First-principles data

[a mean-field microkinetic model on RPBE//rev-vdW-DF2 (worse than guessing on published processes)] thermal ALD of iridium on (111)-oriented iridium by sequential exposure to Ir(C2H4)2(acetylacetonate) and CH3CH(CH3)OH, doses: 10 Pa for 2 s then 100 Pa for 10 s, with 5 s purges, acac: acetylacetonate (remark: this model missed its lab check; the model has no sink for the precursor's carbon, so any that stays limits growth; no growth of Ir; that may be false, as this functional puts deposition too far uphill): net growth per cycle (GPC) of Ir at 100 °C = 0.00 atoms/nm², net growth per cycle (GPC) of Ir at 200 °C = 0.00 atoms/nm², net growth per cycle (GPC) of Ir at 300 °C = 0.00 atoms/nm², net growth per cycle (GPC) of Ir at 400 °C = 0.00 atoms/nm²